MgAgPO$_{4}$ (space group I$\bar{4}$)
functional: r2SCAN meta-GGA
shear modulus: 19.3 GPa
Young's modulus E: 53.2 GPa
Poisson's ratio: 0.38
crystallographic density D$_{x}$: 3.75 g/cm^3
bulk modulus under hydrostatic loading: 74.4 GPa
universal anisotropic index: 0.31

Ba2ScInTe5 (space group Cmc21)
functional: r2SCAN+rVV10
shear modulus: 18.4 GPa
Young's modulus E: 46.6 GPa
Poisson's ratio: 0.27
crystallographic density D$_{x}$: 5.63 g/cm^3
bulk modulus under hydrostatic loading: 33.0 GPa
universal anisotropic index: 0.50

RuAgF$_{5}$ (space group C2/c)
functional: r2SCAN meta-GGA
shear modulus: 12.1 GPa
Young's modulus E: 31.0 GPa
Poisson's ratio: 0.28
crystallographic density D$_{x}$: 4.49 g/cm^3
bulk modulus under hydrostatic loading: 16.4 GPa
universal anisotropic index: 3.4

Pd$_{3}$IrLa$_{2}$Ge$_{4}$ (space group P$\bar{4}$m2)
functional: r2SCAN meta-GGA
shear modulus: 34.3 GPa
Young's modulus E: 94.2 GPa
Poisson's ratio: 0.37
crystallographic density D$_{x}$: 9.32 g/cm^3
bulk modulus under hydrostatic loading: 123 GPa
universal anisotropic index: 2.5

Pt$_{2}$NiFe (space group Pmmm)
functional: r2SCAN meta-GGA
shear modulus: 92.3 GPa
Young's modulus E: 244 GPa
Poisson's ratio: 0.32
crystallographic density D$_{x}$: 15.5 g/cm^3
bulk modulus under hydrostatic loading: 224 GPa
universal anisotropic index: 0.70
experimental value: Pt2NiFe (ferronickelplatinum, P4/mmm): density = 15.39 g/cm³

Pd5InSe (space group P4/mmm)
functional: r2SCAN meta-GGA
shear modulus: 40.9 GPa
Young's modulus E: 112 GPa
Poisson's ratio: 0.37
crystallographic density D$_{x}$: 10.4 g/cm^3
bulk modulus under hydrostatic loading: 145 GPa
universal anisotropic index: 0.54

ZnNiZr (space group P$\bar{6}$2m)
functional: r2SCAN meta-GGA
shear modulus: 47.7 GPa
Young's modulus E: 129 GPa
Poisson's ratio: 0.35
crystallographic density D$_{x}$: 7.74 g/cm^3
bulk modulus under hydrostatic loading: 144 GPa
universal anisotropic index: 1.2

Th3P4 (space group I-43d)
functional: r2SCAN meta-GGA
shear modulus: 60.2 GPa
Young's modulus E: 153 GPa
Poisson's ratio: 0.27
crystallographic density D$_{x}$: 8.34 g/cm^3
bulk modulus under hydrostatic loading: 111 GPa
universal anisotropic index: 0.01
experimental value: density = 8.44 g/cm³ (cubic, 298 K), bulk modulus = 126 GPa

CrAuTe$_{4}$ (space group P2/m)
functional: r2SCAN+rVV10
shear modulus: 25.8 GPa
Young's modulus E: 62.9 GPa
Poisson's ratio: 0.22
crystallographic density D$_{x}$: 7.59 g/cm^3
bulk modulus under hydrostatic loading: 35.0 GPa
universal anisotropic index: 1.1

C14H18MgO6 (space group P21/c)
functional: r2SCAN+rVV10
shear modulus: 10.6 GPa
Young's modulus E: 25.2 GPa
Poisson's ratio: 0.19
crystallographic density D$_{x}$: 1.52 g/cm^3
bulk modulus under hydrostatic loading: 10.9 GPa
universal anisotropic index: 1.7

AuMgYb (space group Pnma)
functional: r2SCAN meta-GGA
shear modulus: 25.7 GPa
Young's modulus E: 67.7 GPa
Poisson's ratio: 0.32
crystallographic density D$_{x}$: 9.60 g/cm^3
bulk modulus under hydrostatic loading: 62.0 GPa
universal anisotropic index: 0.64

BaIrSn2 (space group Cmcm)
functional: r2SCAN meta-GGA
shear modulus: 29.6 GPa
Young's modulus E: 77.2 GPa
Poisson's ratio: 0.30
crystallographic density D$_{x}$: 8.78 g/cm^3
bulk modulus under hydrostatic loading: 61.7 GPa
universal anisotropic index: 1.1